* alpha-AgGaO2 (R-3m), iron substituting for gallium (Fe_Ga), 1 in 13: DFT (PBEsol) substitutional energy 2.16 eV
* K2NaFeO3 (Cmme), nitrogen substituting for oxygen (N_O) (next to 1 Fe), 1 in 12: AM05 (remark: doubtful: it includes the strain energy of another functional's geometry) substitutional energy 3.77 eV
* antiperovskite Ti3AlC, germanium substituting for titanium (Ge_Ti), 1 in 24: AM05 (remark: doubtful: it includes the strain energy of another functional's geometry) substitutional energy 2.77 eV
* HfZrSe2Te2 (P-3m1), bismuth substituting for selenium (Bi_Se) (next to 3 Hf), 1 in 16: rVV10 substitutional energy 2.43 eV